Computed values

With r2SCAN meta-GGA, we obtain for Li₂SrGeSe₄ (space group #121) (at 0.5 GPa) a photon energy at which the absorption coefficient reaches 10 μm⁻¹ of 3.234 eV, a R(589 nm) of 19.82 %, a 589 nm refractive index of 2.605, a 589 nm extinction coefficient of 0.004, a 193 nm refractive index of 2.029 and a 193 nm extinction coefficient of 1.860.
With DFT (PBEsol), we obtain for inverse spinel NiGa₂O₄ (space group #74) a photon energy at which the absorption coefficient reaches 10 μm⁻¹ of 3.437 eV, a R(589 nm) of 15.26 %, a 589 nm refractive index of 2.252, a 589 nm extinction coefficient of 0.232, a 193 nm refractive index of 2.047 and a 193 nm extinction coefficient of 0.782.
With r2SCAN meta-GGA, we obtain for YGeTaO₆ (space group #149) (-3% biaxial strain in (0001), no Poisson relaxation) a photon energy at which the absorption coefficient reaches 10 μm⁻¹ of 5.056 eV, a R(589 nm) of 12.40 %, a 589 nm refractive index of 2.087, a 589 nm extinction coefficient of 0.000, a 193 nm refractive index of 2.093 and a 193 nm extinction coefficient of 0.873.
Calculations on ordered Sn₀.₅Ge₀.₅Sc₂Se₄ (space group #160) with HSE06 hybrid DFT yield a photon energy at which the absorption coefficient reaches 10 μm⁻¹ of 1.503 eV, a R(589 nm) of 37.19 %, a 589 nm refractive index of 3.849, a 589 nm extinction coefficient of 0.998, a 193 nm refractive index of 1.389 and a 193 nm extinction coefficient of 2.219.